## PdSbTe4 (P2/m)
r2SCAN+rVV10 results
unscreened free-carrier plasma energy ħω_p: 5.12 eV
minimum Drude plasma frequency over polarization directions: 4.70 eV
lowest volume plasmon energy Ep: 17.25 eV
−ε1/ε2 at 633 nm: 1.2
solar energy absorption of an opaque layer: 25 %
luminous transmittance of a 10 nm thick film: 24 %

## Hf6Si2B (#189)
r2SCAN results
lightness (L*): 80
a* value: -4
CIELAB b*: 8
C*: 9